{"formula": "AlSrSiH", "sg": "P3m1, No. 156", "xc": "r²SCAN+rVV10", "formation energy [eV per atom]": -0.5}
{"formula": "Pt2CsSe3", "sg": "R-3m, No. 166", "case": "no spin", "xc": "r²SCAN+rVV10", "formation energy [eV per atom]": -0.8}
{"formula": "RbBe2(BO3)F2", "sg": "R-3c", "xc": "r²SCAN", "formation energy [eV per atom]": -3.0}
{"formula": "LiLu2Al", "sg": "Fm-3m", "xc": "r²SCAN", "formation energy [eV per atom]": -0.2}
{"formula": "Ti2LiB2H2", "sg": "R-3m, No. 166", "xc": "PBEsol", "formation energy [eV per atom]": -0.7}
{"formula": "Ir2Ba", "sg": "P6/mmm, No. 191", "xc": "r²SCAN+rVV10", "formation energy [eV per atom]": -0.1}
{"formula": "OsCaAsF", "sg": "P4/nmm, No. 129", "xc": "r²SCAN", "formation energy [eV per atom]": -1.9}
{"formula": "CoLi2O2F", "sg": "P-3m1, No. 164", "xc": "r²SCAN+U", "formation energy [eV per atom]": -2.2}
{"formula": "Si12O23", "sg": "P1", "xc": "r²SCAN", "formation energy [eV per atom]": -2.9}
{"formula": "ZnB2O4", "sg": "C2", "xc": "r²SCAN+rVV10", "formation energy [eV per atom]": -2.3}
{"formula": "Li3In4Ge4", "sg": "P-43m", "xc": "r²SCAN", "formation energy [eV per atom]": -0.2}
{"formula": "BrCl", "sg": "Cmcm", "xc": "rev-vdW-DF2", "formation energy [eV per atom]": -0.1}
{"formula": "CaBeSiO4", "sg": "I-4", "xc": "r²SCAN", "formation energy [eV per atom]": -3.2}
{"formula": "Li2BiInS4", "sg": "Imma", "xc": "r²SCAN", "formation energy [eV per atom]": -1.0}
{"formula": "Ag2SrGe2", "sg": "I4/mmm, No. 139", "xc": "r²SCAN", "formation energy [eV per atom]": -0.4}
{"formula": "CsAg2HS2", "sg": "P3m1", "xc": "r²SCAN", "formation energy [eV per atom]": -0.4}